Calculated properties

MnSe3Y [P63/mmc]
functional: revTPSS
magnetic moment: 0.80 μB/atom

GeN8Si4Sn [Pm], -2% equibiaxial strain in (001)
functional: PET-OMat-S (machine-learned potential)
volume: 11.6 Å³/atom

GeSiO4 [C2], +1.6% biaxial strain in the (001) plane
functional: DFT-PBE
energy relative to the unstrained cell: 1.807 meV/atom
mean in-plane stress, positive in tension: 1.110 GPa

C2SiZr [P63mc]
functional: DFT-PBEsol
hole mass (harmonic mean over directions): 0.710 m_e

MoCo3Ge4 [R3]
functional: DFT-PBEsol
formation energy: -0.18 eV/atom

TiSeTe, sheet, on the lattice of HfSeTe
functional: DFT-r2SCAN
ionization potential: 5.15 eV

Nb3O8Ta [Cmmm], +2% equibiaxial strain in (001)
functional: DFT-PBEsol
remark: doubtful
energy relative to the unstrained cell: 11.59 meV/atom

MoNb [R-3m]
functional: DFT-PBEsol
density of states within about 0.2 eV of the Fermi level: 0.899 states/eV per atom
mean Fermi velocity: 5.855 10⁵ m/s
energy relative to the P2/m structure: 338.7 meV/atom

BaLu2Ta [P-6m2]
functional: DFT-PBE
density of states within about 0.2 eV of the Fermi level: 1.270 states/eV per atom
mean Fermi velocity: 2.708 10⁵ m/s

AlAsBSb [Pmm2]
functional: MACE-MPA-0 (machine-learned potential)
bulk modulus: 79 GPa

Al2F8KTl [Cmmm], +1% equibiaxial strain in (001)
functional: revPBE
computed smallest direct gap: 6.113 eV

MgNb2O9Sr3 [P-3m1], under uniaxial strain of +1% in the [11-20] direction
functional: DFT-HSE06
computed smallest direct gap: 4.405 eV